Simulation summary

SrCa3Pb6Ga2 (space group R3m) | vdW-DF | calculated band gap 0.00 eV
KHgBiF6 (space group P-6) | r2SCAN meta-GGA | volume 14.1 Å³/atom
HfCu3Se4 (space group P-43m) | optB88-vdW | density of states within about 0.4 eV of the Fermi level 0.688 states/eV per atom
CdZn2STe2 (space group I-4m2), uniaxial [001] strain of +3%, laterally clamped | HSE06 hybrid DFT (remark: without LO-TO splitting) | highest zone-center phonon frequency 250 cm-1
SiC (space group P-6m2), uniaxial [0001] strain of -1% | HSE12 | calculated smallest direct gap 3.052 eV; vs observed: unstrained SiC (cubic, F-43m): smallest direct gap = 6.0 eV (300 K)
AlB2-type YSi2, uniaxial [0001] strain of -0.8% | MN12-SX | calculated band gap 0.00 eV; vs observed: unstrained YSi2 (phase not stated): band gap = 0 eV (metallic, no gap)
Ba2CdB2O6 (space group C2/m), uniaxial [010] strain of +3%, laterally clamped | RS-DDH | calculated band gap 6.11 eV
TiCuSiP (space group P4/nmm) | DFT-LDA | formation energy -0.68 eV/atom
PbGe3Si (space group Imm2) | r2SCAN meta-GGA | formation energy 0.17 eV/atom
Sc2GaAlN4 (space group I-4) | GGA-PBEsol | lowest optical phonon at the zone centre (negative if imaginary) 221.3 cm⁻¹ | mean electronic relative permittivity 6.222 | long-wavelength refractive index (mean over directions) 2.494 | birefringence (extraordinary less ordinary index) -0.023
V4CN3 (space group Pmm2) | MACE-MPA-0 (machine-learned potential) | lowest optical phonon at the zone centre (negative if imaginary) 167.5 cm⁻¹
rock-salt GaN (space group Fm-3m) | PET-OMAD-S (machine-learned potential) | elastic Debye temperature 715.2 K; vs observed: GaN (wurtzite, P63mc): Debye temperature = 600 K
ZrMoN (space group P4/nmm) | HSE06 hybrid DFT (remark: without LO-TO splitting) | highest zone-center phonon frequency 565 cm-1
zincblende ZnS, +4.5% shear, axes [110] and [001] | TPSSh | calculated smallest direct gap 2.922 eV; vs observed: unstrained ZnS (β, F-43m): band gap = 3.54 eV (300 K)
CsI2 (space group C2/m), +4.5% shear, axes [010] and [100] | r2SCAN meta-GGA | lowest optical phonon at the zone centre (negative if imaginary) 13.78 cm⁻¹ | mean electronic relative permittivity 4.058 | long-wavelength refractive index (mean over directions) 2.015
InGaI6 (space group C2), using the InGaAt6 cell parameters | r2SCAN+D3(BJ) | mean distance to the nearest neighbour 2.835 Å | mean distance from the I site to its 2 nearest neighbours 2.884 Å